First-principles data

Within DFT (r2SCAN), rhombohedral Li6Ir2Zn (space group R-3m) is found to have a shear modulus μ of 29 GPa and a tensile modulus of 77 GPa.
The (-112) facet of triclinic bismuth nickelate (BiNiO3) (space group P-1) was studied in r²SCAN+U, where its surface energy equals 0.94 J/m2.